Simulation summary

zirconium diselenide [Pbca, no. 61]
functional: TASK
theoretical band gap: 1.38 eV
expt.: ZrSe2 (P-3m1): optical gap = 1.2 eV (nominal composition, actually Se-deficient, optical measurements)

Ni5Al3 [Cmmm, no. 65], +1% biaxial strain parallel to (010)
functional: r2SCAN+rVV10
theoretical band gap: 0.00 eV

InSb2O4Br [P4/mmm]
functional: HSE
theoretical smallest direct gap: 2.586 eV
hole mass (harmonic mean over directions): 0.720 m_e
shear modulus (Hill average): 40.76 GPa
Young's modulus (Hill average): 105.1 GPa
elastic constant C11: 184.9 GPa
elastic constant C12: 121.2 GPa

Sn2F3Br [Cmcm], on the lattice of Sn2F3I
functional: GGA-PBEsol
theoretical band gap: 2.63 eV

VIr3 [P63/mmc, no. 194]
functional: vdW-DF3-opt2
energy of formation: -0.51 eV/atom

TiAs2O6H2 [P-3, no. 147]
functional: rVV10
energy of formation: -1.48 eV/atom

TiNbVW [F-43m], +0.75% biaxial strain in the (001) plane
functional: PET-OMAD-S (machine-learned potential)
remark: without LO-TO splitting
top optical phonon: 260 cm-1

CdHgZn2Te2Se2 [Cm, no. 8]
functional: TASK
mean electron mass: 0.11 m_e

NiCuAg3 [Cm, no. 8], at a pressure of 4 GPa
functional: GGA-PBEsol
lowest optical phonon at the zone centre (negative if imaginary): 114.3 cm⁻¹

Mg3FeO4 [Pm-3m, no. 221]
functional: r²SCAN
remark: not the ground state
volume: 9.5 Å³/atom

AgCuIn2S4 [I-4, no. 82], at a pressure of 4 GPa
functional: r²SCAN
lowest optical phonon at the zone centre (negative if imaginary): 39.68 cm⁻¹

Sn2PbZnSeTe3 [Amm2, no. 38]
functional: GGA-PBEsol
bulk modulus: 33 GPa

PbZn4Se5 [Imm2, no. 44]
functional: r²SCAN
remark: doubtful
hole mass (harmonic mean over directions): 0.780 m_e

cubic rubidium magnesium chloride, +0.5% biaxial strain parallel to (110)
functional: r²SCAN
remark: without LO-TO splitting
top optical phonon: 266 cm-1

Sn3Ge2C [I-4m2, no. 119], -2% [001] uniaxial strain
functional: revTPSS
density of states within about 0.2 eV of the Fermi level: 0.146 states/eV per atom

Fr2MoOCl5 [I4mm]
functional: TPSS
net moment: 0.11 μB/atom

Ba2MgO2I2 [I4/mmm, no. 139]
functional: HSE06+BSE
binding energy of the lowest direct exciton: 0.730 eV
energy of the lowest bright exciton: 3.992 eV
refractive index at 589 nm with excitons: 2.119

Ta2PdSi2 [Immm], on the lattice of Zr2PdSi2
functional: HSE
remark: without LO-TO splitting
top optical phonon: 433 cm-1

TiNb5N6 [R32, no. 155]
functional: HSE
remark: doubtful: it includes the strain energy of another functional's geometry
energy of formation: -1.31 eV/atom

Mg2Hg2Se3Te [R3m], -1% biaxial strain in the (11-20) plane
functional: r²SCAN
remark: without LO-TO splitting
top optical phonon: 315 cm-1

cesium hexafluorobromate [R-3m, no. 166]
functional: DFT-LDA
theoretical smallest direct gap: 3.602 eV

NaRhSe2 [R-3m, no. 166]
functional: DFT-LDA
elastic Debye temperature: 274.9 K

NbPt [Pmma], +1.8% shear strain between [010] and [001]
functional: PET-OMat-S (machine-learned potential)
energy relative to the unstrained cell: 1.487 meV/atom
shear stress: 1.422 GPa

TiV2S4Se2 [P-3m1, no. 164]
functional: DFT-LDA
density of states within about 0.2 eV of the Fermi level: 0.625 states/eV per atom
largest spin moment on one atom: 0.001 μB

Sr2Co3Ge [R-3m, no. 166]
functional: MACE-MPA-0 (machine-learned potential)
volume: 18.0 Å³/atom

Mg2InRu3Ir3Sn3 [Imm2, no. 44]
functional: r²SCAN
energy of formation: -0.27 eV/atom

Zn2Si2PAs3 [C2, no. 5], +3% biaxial strain parallel to (001)
functional: GGA-PBEsol
volume: 21.4 Å³/atom

arsenic triselenide [P-3m1, no. 164]
functional: rVV10
remark: without LO-TO splitting
top optical phonon: 235 cm-1

ZnPI [Cmcm, no. 63]
functional: r2SCAN+D3(BJ)
energy of formation: -0.52 eV/atom

InAl5N6 [P31m, no. 157]
functional: GGA-PBEsol
theoretical band gap: 3.01 eV

AgCoPd2As2 [P-4m2, no. 115]
functional: HSE
theoretical band gap: 0.00 eV

La4TeSe3Cl4 [Fmm2, no. 42]
functional: r2SCAN+D3(BJ)
highest zone-centre vibration of the computed cell: 216.3 cm⁻¹